First-principles data

Formula, Case, Theory, Remark, Result
gaseous Ni(MeCp)(allyl), name: (allyl)(methylcyclopentadienyl)nickel, binary-encounter-Bethe (BEB) theory on G0W0 levels//ωB97X-D3(BJ), not checked against measurements, maximum total electron ionization cross section σ_max 27.5 Å²; electron kinetic energy at the ionisation cross-section peak (E_peak) 78 eV
gaseous BCl(PH3), name: chloro(phosphine)boron, binary-encounter-Bethe (BEB) theory on Hartree-Fock orbitals with an ωB97M-V threshold, this method missed its lab check; a ground state's spin is unsure, maximum total electron ionization cross section σ_max 10.1 Å²
gaseous CdI, name: cadmium monoiodide, binary-encounter-Bethe (BEB) theory on Hartree-Fock orbitals with an ωB97M-V threshold, this method missed its lab check, maximum total electron ionization cross section σ_max 10.0 Å²
gaseous Pt(MeCp)Me3, name: trimethyl(methylcyclopentadienyl)platinum, binary-encounter-Bethe (BEB) theory on G0W0 levels//ωB97X-D3(BJ), not checked against measurements, maximum total electron ionization cross section σ_max 33.1 Å²; electron kinetic energy at the ionisation cross-section peak (E_peak) 70 eV